First-principles data

## tetragonal RbNi(CN)2Cl [I4/mmm]
r²SCAN results
rubidium electric field gradient (Vzz): 3.10 ×10²¹ V/m²
EFG asymmetry parameter η at the Rb site: 0.00
Rb quadrupolar coupling constant CQ (absolute value): 10.0 MHz
highest Rb NQR frequency: 5.01 MHz
carbon electric field gradient (Vzz): -5.51 ×10²¹ V/m²
EFG asymmetry parameter η at the C site: 0.09

## Sr3Ga4Sn2 [C2/m]
r²SCAN results
tin electric field gradient (Vzz): -7.91 ×10²¹ V/m²
EFG asymmetry parameter η at the Sn site: 0.03

## monoclinic RbAcMnSe3 [P2_1/m]
r²SCAN+rVV10 results
rubidium electric field gradient (Vzz): 1.85 ×10²¹ V/m²
EFG asymmetry parameter η at the Rb site: 0.95
Rb quadrupolar coupling constant CQ (absolute value): 5.98 MHz
highest Rb NQR frequency: 3.41 MHz
manganese electric field gradient (Vzz): -3.04 ×10²¹ V/m²
EFG asymmetry parameter η at the Mn site: 0.58

## cubic Sc4Pd7Ge6 [Im-3m]
r²SCAN results
scandium electric field gradient (Vzz): 4.95 ×10²¹ V/m²
EFG asymmetry parameter η at the Sc site: 0.00
Sc quadrupolar coupling constant CQ (absolute value): 26.3 MHz
highest Sc NQR frequency: 5.64 MHz
germanium electric field gradient (Vzz): 4.16 ×10²¹ V/m²
EFG asymmetry parameter η at the Ge site: 0.00

## Ba2IrBiN [P4/mmm]
r²SCAN+rVV10 results
barium electric field gradient (Vzz): 12.4 ×10²¹ V/m²
EFG asymmetry parameter η at the Ba site: 0.34
Ba quadrupolar coupling constant CQ (absolute value): 70.8 MHz
highest Ba NQR frequency: 36.1 MHz
bismuth electric field gradient (Vzz): 94.0 ×10²¹ V/m²
EFG asymmetry parameter η at the Bi site: 0.00

## rhombohedral KLaNb6Cl18 [R3]
r²SCAN+rVV10 results
potassium electric field gradient (Vzz): 0.43 ×10²¹ V/m²
EFG asymmetry parameter η at the K site: 0.00
K quadrupolar coupling constant CQ (absolute value): 0.622 MHz
highest K NQR frequency: 0.311 MHz
lanthanum electric field gradient (Vzz): -0.63 ×10²¹ V/m²
EFG asymmetry parameter η at the La site: 0.00

## Hf2ZrAlN [Cmcm]
r²SCAN results
nitrogen electric field gradient (Vzz): -0.65 ×10²¹ V/m²
EFG asymmetry parameter η at the N site: 0.57
N quadrupolar coupling constant CQ (absolute value): 0.320 MHz
highest N NQR frequency: 0.286 MHz

## tetragonal Ru2HfSb [P4/mmm]
r²SCAN results
ruthenium electric field gradient (Vzz): -2.97 ×10²¹ V/m²
EFG asymmetry parameter η at the Ru site: 0.66
Ru quadrupolar coupling constant CQ (absolute value): 33.0 MHz
highest Ru NQR frequency: 9.23 MHz
hafnium electric field gradient (Vzz): -15.9 ×10²¹ V/m²
EFG asymmetry parameter η at the Hf site: 0.00

## tetragonal HfNb2 [I4/mmm]
r²SCAN results
hafnium electric field gradient (Vzz): -14.3 ×10²¹ V/m²
EFG asymmetry parameter η at the Hf site: 0.00
Hf quadrupolar coupling constant CQ (absolute value): 1162 MHz
highest Hf NQR frequency: 249 MHz
niobium electric field gradient (Vzz): 4.00 ×10²¹ V/m²
EFG asymmetry parameter η at the Nb site: 0.00

## orthorhombic BaLaCuTe3 [Cmcm]
r²SCAN+rVV10 results
barium electric field gradient (Vzz): -3.79 ×10²¹ V/m²
EFG asymmetry parameter η at the Ba site: 0.57
Ba quadrupolar coupling constant CQ (absolute value): 21.6 MHz
highest Ba NQR frequency: 11.4 MHz
lanthanum electric field gradient (Vzz): -1.28 ×10²¹ V/m²
EFG asymmetry parameter η at the La site: 0.89

## hexagonal Ba7Cu3 [P6_3mc]
r²SCAN results
copper electric field gradient (Vzz): 3.18 ×10²¹ V/m²
EFG asymmetry parameter η at the Cu site: 0.49
Cu quadrupolar coupling constant CQ (absolute value): 16.9 MHz
highest Cu NQR frequency: 8.78 MHz

## tetragonal Y2ZrGaN [P4/mmm]
r²SCAN results
gallium electric field gradient (Vzz): -2.75 ×10²¹ V/m²
EFG asymmetry parameter η at the Ga site: 0.00
Ga quadrupolar coupling constant CQ (absolute value): 11.4 MHz
highest Ga NQR frequency: 5.68 MHz
nitrogen electric field gradient (Vzz): -1.54 ×10²¹ V/m²
EFG asymmetry parameter η at the N site: 0.00

## tetragonal HfNbAu [P4/nmm]
r²SCAN results
hafnium electric field gradient (Vzz): 0.73 ×10²¹ V/m²
EFG asymmetry parameter η at the Hf site: 0.00
Hf quadrupolar coupling constant CQ (absolute value): 59.6 MHz
highest Hf NQR frequency: 12.8 MHz
niobium electric field gradient (Vzz): 6.72 ×10²¹ V/m²
EFG asymmetry parameter η at the Nb site: 0.00

## AgCd2(PO4)2 [P-1]
r²SCAN results
silver electric field gradient (Vzz): -1.60 ×10²¹ V/m²
EFG asymmetry parameter η at the Ag site: 0.92
cadmium electric field gradient (Vzz): 5.78 ×10²¹ V/m²
EFG asymmetry parameter η at the Cd site: 0.95
phosphorus electric field gradient (Vzz): -1.64 ×10²¹ V/m²
EFG asymmetry parameter η at the P site: 0.47

## triclinic C28H34CuN4O6 [P-1]
r²SCAN+rVV10 results
copper electric field gradient (Vzz): -8.06 ×10²¹ V/m²
EFG asymmetry parameter η at the Cu site: 0.43
Cu quadrupolar coupling constant CQ (absolute value): 42.9 MHz
highest Cu NQR frequency: 22.1 MHz

## hexagonal YMgIn [P6_3/mmc]
r²SCAN results
yttrium electric field gradient (Vzz): -3.50 ×10²¹ V/m²
EFG asymmetry parameter η at the Y site: 0.00
magnesium electric field gradient (Vzz): 0.04 ×10²¹ V/m²
EFG asymmetry parameter η at the Mg site: 0.00
Mg quadrupolar coupling constant CQ (absolute value): 0.193 MHz
highest Mg NQR frequency: 0.058 MHz